When the band of the O-H stretch of hydrogen-bonded OH bonded to Si (one mode per cell) at the reacting site before the step O-H* + O-Hf(OMe)3* → (O)2Hf(OMe)2* + MeOH (earlier: Hf(OMe)4 monomer binds at O-H and loses OMe as MeOH) on OH-terminated amorphous SiO<sub>2</sub> (4.1 OH nm⁻²) (cell covering 1.5 square nanometres) is calculated with r²SCAN+rVV10 (remark: such values missed their lab check in r2SCAN+rVV10; one small patch, and a learned potential made the glass; rough for a hydrogen-bonded group), the Morse-corrected vibrational frequency is 3030 1/cm.